r²SCAN+rVV10 gives amorphous La18.18Si18.18O63.64 (remark: a learned potential made the glass; this method failed its lab check; its conductivities tend to be low) an AF thermal conductivity at 300 K of 0.617 W/(m·K) and a coefficient of thermal diffusivity at 300 K of 0.304 mm²/s.
r²SCAN+rVV10 gives amorphous Si0.56Al0.44O1.55N0.153 (remark: a learned potential made the glass) a material density of 2.646 g cm⁻³, a modulus of elasticity of 102.425 GPa, a ⟨CN_cation⟩ of 4.140, an avg. bond length of 1.712 angstrom and a formation energy E_f of -2.832 eV/atom.
r²SCAN+rVV10 predicts that amorphous 75.1HfO2-15.6Al2O3-9.2SiO2 (mol%) (remark: a learned potential made the glass; this method failed its lab check; its conductivities tend to be low) has an Allen–Feldman κ at 600 K of 0.996 W/(m·K).
r²SCAN predicts that amorphous Ni74B26 (remark: a learned potential made the glass) has a harmonic lattice specific heat C_V at 500 K of 0.504 kJ/(kg K) and a harmonic lattice specific heat C_V at 600 K of 0.514 kJ/(kg K).
r²SCAN gives amorphous Hf39Al38Zr23 oxide (remark: a learned potential made the glass) a static dielectric constant of 15.541.
r²SCAN+rVV10 predicts that amorphous B48C8N39H5 (ρ = 3.013 g/cm³) (remark: a learned potential made the glass; the glass is under strong stress) has a hydrostatic pressure of 11.6 GPa.
r²SCAN+rVV10 gives amorphous As29Sb33S38 (remark: a learned potential made the glass; this method failed its lab check; its conductivities tend to be low) an Allen–Feldman κ at 100 K of 0.141 W/(m·K), an Allen–Feldman κ at 150 K of 0.153 W/(m·K), an Allen–Feldman κ at 200 K of 0.158 W/(m·K), an Allen–Feldman κ at 250 K of 0.161 W/(m·K), an Allen–Feldman κ at 400 K of 0.165 W/(m·K) and an Allen–Feldman κ at 500 K of 0.166 W/(m·K).
r²SCAN+rVV10 gives amorphous 72.2SnO2-11.1In2O3-16.7WO3 (mol%) (remark: a learned potential made the glass) a Cahill-Pohl minimum thermal conductivity at 300 K of 0.85 W/(m·K), a high-temperature limit of the Cahill-Pohl minimum thermal conductivity of 0.93 W/(m·K), a longitudinal sound speed c_L of 4.62 km s⁻¹ and a v_T of 2.36 km s⁻¹.